Simulation summary

| crystal | system | theory | remark | C_Q (e²qQ/h) of ¹⁷O [MHz] |
|---|---|---|---|---|
| amorphous InGaZnO4 of low density (5.53 g/cm³) | O atom (bonded to 2 In and 1 Zn; 3.13 Å from the defect) at interstitial H (charge -1; as H on metal; nearest metals Zn at 1.8 Å, In at 1.9 Å, Zn at 2.5 Å, Ga at 2.8 Å and In at 3.1 Å) | LAK on r²SCAN geometries | such values missed their lab check; a learned potential made the glass; usually not the lowest form at this charge | 4.38 |